1. one S atom on free-standing graphene with a single C vacancy: HSE06-D3(BJ) on r2SCAN+rVV10 geometries (remark: r2SCAN+rVV10 missed the one such barrier measured; only between two bound sites, not for getting free; partly strain, at r2SCAN+rVV10's lattice constant) barrier to cross the sheet from the site where it first adsorbs 2.43 eV
2. In-Ga-Zn oxide (amorphous, 2:3:1 metal atomic ratio), O atom (bonded to 2 In and 1 Ga; 3.19 Å from the defect) at an O vacancy holding two H (charge +2; as one H on metal and a hydroxyl; the missing O was bonded to 1 In and 2 Ga; nearest metals Ga at 2.0 Å, In at 2.0 Å, Ga at 2.5 Å, Zn at 3.5 Å and Ga at 3.5 Å): r2SCAN meta-GGA (remark: such values missed their lab check; a learned potential made the glass) ¹⁷O quadrupolar coupling constant C_Q 5.11 MHz, quadrupole asymmetry parameter η 0.23
3. rutile TiO2 with 2 Lu for Ti and 1 O vacancy in 16 formula units, lowest arrangement found, stress-free, space group P1, the ideal rutile cell's axes a ≤ b: PBEsol on r2SCAN+rVV10 geometries (remark: not checked against measurements; the rutile cell can't hold a distortion that may lower it) average Born effective charge of Ti along the a axis 5.64 e, average Born dynamical charge of Ti along b 5.63 e, Born effective charge along c averaged over all Ti ions 6.77 e, average Born effective charge of Lu along the a axis 4.14 e, average Born dynamical charge of Lu along b 4.13 e, Born effective charge along c averaged over all Lu ions 4.83 e
4. aqueous species Ru(NH$_{3}$)$_{3}$(H$_{2}$O)$_{3}$²⁺, octahedral, spin multiplicity 1: B3LYP-D4/C-PCM with 12 explicit outer waters mean Ru–N(ammine) distance 2.113 Å, ⟨r(Ru–OH2)⟩ 2.198 Å, number of hydrogen bonds donated to outer-sphere water molecules 9, number of hydrogen bonds donated to the solute by outer-shell water molecules 3
5. the reaction Mo(OH)Cl4* → MoOCl4* + H* on Mo/Si-terminated tetragonal MoSi2(110): optB88-vdW//rev-vdW-DF2 (remark: the same calculation in rev-vdW-DF2 missed its lab check) E$_{TS}$ − E$_{IS}$, with the adsorbed reactant as initial state 1.38 eV
6. layered hexagonal (held flat) AlN with Ca on 4.17% of the cation sites and O on 4.17% of the anion sites, stress-free, one quasi-random Al46Ca2N46O2 cell: HSE06 on r2SCAN+rVV10 geometries (remark: not checked against measurements) E$_{VBM}$ − E$_{VBM}$(wurtzite), aligned at the anions 0.97 eV, CBO with respect to the wurtzite phase (anion-aligned, positive if higher than in wurtzite) 0.29 eV
7. (33-62) twin boundary in WC-type TaN: RPBE (remark: not checked against measurements; the cut leaves faces that lie above the crystal's plain ones) W$_{sep}$ (work of separation) 3.77 J/m2
8. reaction Co(CO)3(NO)(g) + 4 SiH2I2(g) → CoSi2(s) + 2 SiI4(g) + 3 CO(g) + 4 H2(g) + NO(g): ωB97M(2) with measured sublimation enthalpies and rev-vdW-DF2's formation energy of the solid (remark: the same calculation in ωB97M-V missed its lab check) ΔH$_{r}$ at 298 K 2.54 eV
9. hydroxylated wurtzite ZnO(0001) with 5.6 bridging OH/nm², reaction O-ZnEt* + N2O → O-Zn(OEt)* + N2 (oxidant's insertion; following O-H* + ZnEt2 → O-ZnEt* + C2H6; the grafted Zn is bonded to one O and one OH of the surface), surface supercell of 1.08 nm²: transition-state theory on rev-vdW-DF2//r2SCAN+rVV10 (remark: not checked against measurements; a structure isn't fully relaxed; the polar slab has an unscreened field) base-10 logarithm of the rate constant (s⁻¹) at 300 °C, with the adsorbed state as the initial state 0.6, base-10 logarithm of the rate constant (s⁻¹) at 400 °C, with the adsorbed state as the initial state 2.4
10. interstitial H near the interface of amorphous SiO2 on amorphous InGaZnO4 (model 2), 0.8 Å into the amorphous InGaZnO4 from interface 2, bonded to 1 O at charge +1, bonded to 1 Ga + 1 In at charge -1, Fermi level at the VBM of amorphous InGaZnO4, against H2 molecules: r2SCAN meta-GGA (remark: one site in one model; its depth differs with its charge; not checked against measurements) formation energy of the defect with charge q = -1 2.66 eV
11. oxidative attack of aqueous ClO⁻ on the Ge–Si bond of the GeH$_{2}$(SiH$_{3}$)–SiH$_{3}$ cluster model of SiGe, one-step oxidation, [etchant] = 1 M, 3 extra explicit H2O: r2SCAN-D4/SMD//B3LYP-D4 (remark: this method missed its lab check; the change with temperature is unreliable; ωB97M-V's barriers for Ge and SiGe are far above those from measured etch rates) log10 of the reaction rate per bond in 1/s from the Eyring equation at 80 °C with 1 M etchant 6.9
12. isolated system of one neutral boron atom and one neutral rhenium atom, lowest potential curve found, separated-atom asymptote set to zero: scalar-relativistic CCSD(T) (remark: not checked against measurements; lacks spin-orbit coupling, which matters here) pair interaction energy at an interatomic distance of 1.3 Å 6.148 eV, pair interaction energy at an interatomic distance of 1.4 Å 2.086 eV, pair interaction energy at an interatomic distance of 1.5 Å -0.349 eV, pair interaction energy at an interatomic distance of 1.6 Å -1.704 eV
13. asymmetric 48.9° grain boundary (1 -4 0)/(-10 -2 7) (Σ51) in L12 Al3Sc: LAK + Landauer transport (remark: the same calculation in r2SCAN missed its lab check on pure metals' clean boundaries) areal resistance 2.04 fΩ m², 1 − T̄ for electrons incident from the (1 -4 0) grain (T̄ = mean transmission probability) 54.3 %, 1 − T̄ for electrons incident from the (-10 -2 7) grain (T̄ = mean transmission probability) 53.3 %, area-normalized Landauer conductance 0.2642 ×10¹⁵ S/m²
14. bare TiN(100), TiCl4 adsorbed on a full inhibitor layer of acetic acid (bound by AcOH → C2H3O2* + ½ H2; 5.6 per nm²), less one molecule per cell,, 1.78 nm² cell, gas at 10 Pa: transition-state theory on rev-vdW-DF2//r2SCAN+rVV10 (remark: not checked against measurements; with estimated vibrations) log₁₀ of the equilibrium fractional surface coverage of the undissociated molecule at 250 °C, reactions excluded -1.4
15. CCHCHC(CC)CC* fragmentation step giving CCHCHCCC* + C2* on an Ru(10-11) slab: r2SCAN+rVV10//rev-vdW-DF2 (remark: not checked against measurements) reaction energy for separately adsorbed reactants and products -0.49 eV
16. gaseous GeClI3⁻, doublet, anion of: chlorotriiodogermane: ωB97X-D3(BJ) Ge–Cl separation 2.215 Å, shortest distance from the central germanium atom to a ligand iodine atom 2.659 Å, longest centre–ligand distance r$_{max}$(Ge–I) 2.670 Å, narrowest Cl–Ge–I angle 101 °, largest chlorine–germanium–iodine bond angle 102 °, smallest ∠(I–Ge–I) 115 °
17. Ni on Mo's site in free-standing monolayer 2H-MoSe2: HSE06 hybrid DFT (remark: such values missed their lab check) ε(+1/0) − E$_{v}$ 0.29 eV, donor ionization energy (+1/0) 1.69 eV, ε(+1/0) − E$_{vac}$ -5.44 eV, acceptor ionization energy (0/-1) 1.21 eV, E$_{c}$ − ε(0/-1) 0.77 eV, ε(0/-1) − E$_{vac}$ -4.51 eV
18. bare Cu(111), MoCl5 adsorbed on a full inhibitor layer of pyridine (bound by pyridine → C5H4N* + ½ H2; 4.7 per nm²), 1.48 nm² cell: transition-state theory on r2SCAN+rVV10 (remark: not checked against measurements; each molecule is taken to wait as the bound ion; the adsorbed precursor is ionized, so this holds only at about one per cell; with estimated vibrations) activation energy for molecular desorption from the Arrhenius equation at 400 °C 2.37 eV, log10 of the desorption prefactor of the molecularly adsorbed species in s⁻¹ at 400 °C 16.8, base-10 logarithm of the rate constant for desorption of the intact molecule in s⁻¹ at 250 °C -6.0, base-10 logarithm of the rate constant for desorption of the intact molecule in s⁻¹ at 400 °C -0.9, base-10 logarithm of the rate constant for desorption of the intact molecule in s⁻¹ at 550 °C 2.3
19. ScGe [Cmcm, no. 63], r2SCAN cell and atomic positions, with b > a > c: LAK G/A (ballistic) across (111) 0.565 ×10¹⁵ S/m²
20. HCl-exposed β-Si$_{3}$N$_{4}$(0001) with 6.0 NH$_{2}$/nm² and 6.0 NH/nm², after 2.7 HCl/nm² had adsorbed, reaction HCl(g) → HCl(surface, split or whole), cell area 1.50 nm²: HSE06//r2SCAN+rVV10 (remark: not checked against measurements) avg. reaction energy, zero to current coverage -1.02 eV, average reaction energy from 1.3 per nm² to this coverage -1.14 eV
21. bare Mo(110), one impact of a neutral 5 eV H atom, incident along the normal, aimed at a point 0.1 Å from the highest Mo atom, on a line that passes 0.10 Å from Mo at the top and 1.47 Å from Mo 2.1 Å below the top, slab at 0 K, at the moment of the greatest force on the projectile: r2SCAN+rVV10 on r2SCAN geometries (remark: not checked against measurements; one trajectory, not a mean; leaves out the loss to the electrons, which may be larger) E$_{pot}$ relative to the resting slab plus the isolated projectile 4.93 eV
22. B20 RuSi, Sn$_{\mathrm{Si}}$ center, using elemental reference phases for the atomic chemical potentials: rev-vdW-DF2 with HSE06 band edges (remark: an unsure finite-size correction; not checked against measurements) defect formation enthalpy with the Fermi energy at midgap 2.08 eV, preferred defect charge q with the electron chemical potential at mid-gap 0.00 e
23. reaction Ru(C6H6)(chd)(g) + Al(CH3)3(g) → RuAl(s) + chd(g) + 25/21 C6H6(g) + 3/14 H2(g) + 13/7 CH4(g), chd: 1,3-cyclohexadiene: ωB97M(2) with measured sublimation enthalpies and rev-vdW-DF2's formation energy of the solid (remark: the same calculation in ωB97M-V missed its lab check) ΔH$_{r}$ at 298 K -2.10 eV
24. alpha-AlF$_{3}$ [R-3c, no. 167], Mo$_{\mathrm{Al}}$ center: DD-RSH-CAM (remark: less sure for a partly filled d or f shell; the carriers may be the host's own; a charge may not be stable; the host's gap may be too wide) ε(+3/+2) − E$_{v}$ 2.44 eV, E$_{c}$ − ε(+3/+2) 13.08 eV